DFT results

formula & case & method & remark & result \\
\hline
cross-layer N_TeV_Te complex in suspended monolayer 2H-MoTe$_{2}$ & - & hybrid DFT (HSE06) & such sites, shapes and spins missed their lab check & total magnetic moment (spin only) in charge state +1 0.0 μB; nearest-neighbor distance of the N atom (to Mo) in the +1 charge state 1.92 angstrom; Bader net charge on nitrogen in charge state +1 -1.38 e; total magnetic moment (spin only) in charge state 0 1 μB; nearest-neighbor distance of the N atom (to Mo) in the 0 charge state 1.93 angstrom; Bader net charge on nitrogen in charge state 0 -1.36 e \\
Cu substituting for S in free-standing monolayer 2H-WS$_{2}$ & - & hybrid DFT (HSE06) & such sites, shapes and spins missed their lab check & total magnetic moment (spin only) in charge state +1 0.0 μB; nearest-neighbor distance of the Cu atom (to W) in the +1 charge state 2.66 angstrom; Bader net charge on copper in charge state +1 0.16 e; total magnetic moment (spin only) in charge state 0 1 μB; nearest-neighbor distance of the Cu atom (to W) in the 0 charge state 2.63 angstrom; Bader net charge on copper in charge state 0 0.13 e \\
O vacancy near an interface of the HfO$_{2}$/SiO$_{2}$/Si(001) stack & 0.5 Å into the amorphous SiO2 from interface 2, the first interface of SiO2 with HfO2, at a site bonded to 2 Hf + 1 Si & hybrid DFT (HSE06) & one site in one model & net spin magnetic moment in charge state 0 0.00 μB; shortest distance between neighbouring atoms across the vacancy, Si-Hf, charge state 0 2.75 angstrom \\
O vacancy with added NH near the a-HfO$_{2}$/a-In$_{2}$O$_{3}$ interface & a-In$_{2}$O$_{3}$ side of interface 1, d = 6.5 Å & hybrid DFT (HSE06) & one site in one model; the passivant doesn't stay bonded at the defect & net spin magnetic moment in charge state +2 0.00 μB \\